DFT results

Calculations on the reaction CH3OH* → CH3* + OH* on Rh(111) precovered with 1.3 hfac per nm² (1.57 nm² cell, hfac: hexafluoroacetylacetonate) with rev-vdW-DF2 (remark: not checked against measurements) yield a reaction energy (each species adsorbed separately) of 0.01 eV.